{"compound": "gaseous BMe3(NMe3)", "system": "name: trimethyl(trimethylamine)boron", "method": "ωB97X-D3(BJ)", "Hirshfeld charge on the B atom [e]": 0.05, "Hirshfeld charge on each methyl ligand [e]": -0.15, "Hirshfeld charge on the trimethylamine ligand [e]": 0.39}
{"compound": "two-atom system of uncharged He and V in free space", "system": "pair energy minus the sum of the isolated-atom energies, lowest state found", "method": "scalar-relativistic MP2", "remark": "not checked against measurements", "interaction energy (2.2 Å apart) [eV]": 0.175, "interaction energy (2.4 Å apart) [eV]": 0.134}
{"compound": "gaseous Ru(EtCp)Me(CO)2⁻", "system": "doublet, anion of: dicarbonyl(ethylcyclopentadienyl)(methyl)ruthenium", "method": "ωB97X-D3(BJ)", "shortest Ru-C distance (center to ligand) [Å]": 1.808, "longest Ru-C distance (center to ligand) [Å]": 2.383, "smallest C-Ru-C angle [degrees]": 85, "largest C-Ru-C angle [degrees]": 93, "smallest C-Ru-EtCp angle [degrees]": 121, "largest C-Ru-EtCp angle [degrees]": 132}
{"compound": "fluorine incorporated in place of oxygen in an amorphous oxide of In, Ga and Zn in the atomic ratio 3:1:1", "system": "EF at CBM, vs. ½F₂ and ½O₂, original O-site coordination: 1 Zn (1.91 Å) + 2 In (2.02, 2.03 Å)", "method": "r²SCAN", "remark": "a learned potential made the glass; not checked against measurements; one site in one model; the ion has left its site, so it's more like an interstitial near a neutral vacancy; in a larger cell the conduction band may take its electrons; includes a lasting rearrangement of the glass", "formation energy (charge -1) [eV]": 1.25}
{"compound": "hydrogenated a-SiCN containing 39 atom % H (Si₃₆N₂₂C₂₈H₅₄ supercell)", "system": "reaction Si-H + H2 → Si-H + H2 of one molecule with one Si-H bond, single typical site, bond length 1.48 Å, target Si coordination: 1 H, 1 N, 2 C, leaving H coordination: 1 Si", "method": "transition-state theory on r²SCAN+rVV10", "remark": "not checked against measurements; the glass is a bond-switching model; other bonds change too; may be several orders of magnitude too high; no tunnelling or back reaction", "log10 of the rate constant in s⁻¹ (once the molecule is beside the bond, 25 °C)": -34.6, "log10 of the rate per bond in s⁻¹ (in equilibrium with the gas at 1 bar, 25 °C)": -36.7}
{"compound": "amorphous HfO2 with 6.7 OH per nm²", "system": "band of the bend of OH bonded to Hf (mixed with the bend of OH bonded to two Hf; the lower in wavenumber of 2 such; one mode per cell), 1.2 nm² cell", "method": "r²SCAN+rVV10", "remark": "not checked against measurements; one small patch, and a learned potential made the glass", "infrared intensity (per cell, field normal to the surface) [km/mol]": 9.6}
{"compound": "AlN", "space_group": "#186", "system": "(101̄0) inversion domain boundary with the IDB* structure, free-hole density of 2×10²⁰ /cm³", "method": "r²SCAN", "remark": "not checked against measurements", "fault energy [mJ/m²]": 242}
{"compound": "hexagonal GaN", "system": "Ag_Ga", "method": "HSE06", "highest stable charge [e]": 1, "lowest stable charge [e]": -2}